crystal & space group & theory & result \\
\hline
CaIr2SiP & I4mm & LDA & E_f -0.97 eV/atom \\
tin magnesium selenide (SnMgSe2) & P6_3mc, #186 & LDA & average volume per atom 26.8 Å³ per atom \\